First-principles data

DFT-LDA gives La1 Mg1 Ni2 Si2 (No. 164) a density of states within about 0.2 eV of the Fermi energy of 0.620 states/eV per atom.

HSE06 hybrid DFT gives Ca2 Pt3 Rh1 (No. 166) a density of states within about 0.2 eV of the Fermi energy of 0.312 states/eV per atom, a Hill-averaged shear modulus G_H of 71.40 GPa, an E_VRH of 183.7 GPa, a second-order elastic constant C11 of 250.6 GPa, a second-order elastic constant C12 of 101.0 GPa and a second-order elastic constant C13 of 84.15 GPa.

DFT (PBEsol) gives MgInF6 (Fm-3m) a density of states within about 0.2 eV of the Fermi energy of 1.288 states/eV per atom, a Hill-averaged shear modulus G_H of 22.02 GPa, an E_VRH of 59.65 GPa, a second-order elastic constant C11 of 158.1 GPa, a second-order elastic constant C12 of 23.46 GPa and a second-order elastic constant C44 of 7.98 GPa.

r2SCAN meta-GGA predicts that BaCuZnSn (R3m) (on the lattice of BaCuZnAl) has a density of states within about 0.2 eV of the Fermi energy of 0.562 states/eV per atom and a ⟨v_F⟩ of 4.514 10⁵ m/s.

r2SCAN meta-GGA gives Rh1 W2 (No. 227) (on the lattice of Cr2Rh) a density of states within about 0.2 eV of the Fermi energy of 0.469 states/eV per atom.

r2SCAN meta-GGA gives O1 Ti4 (No. 221) (on the lattice of Zr4O) a density of states within about 0.2 eV of the Fermi energy of 0.860 states/eV per atom.

DFT (PBEsol) predicts that P1 Sn2 Ti3 Zr3 (No. 189) has a density of states within about 0.2 eV of the Fermi energy of 0.400 states/eV per atom, a Hill-averaged shear modulus G_H of 74.25 GPa, an E_VRH of 187.6 GPa, a second-order elastic constant C11 of 224.4 GPa, a second-order elastic constant C12 of 80.53 GPa and a second-order elastic constant C13 of 98.52 GPa.

DFT-LDA gives rocksalt BiSe a density of states within about 0.2 eV of the Fermi energy of 0.690 states/eV per atom and a ⟨v_F⟩ of 10.36 10⁵ m/s.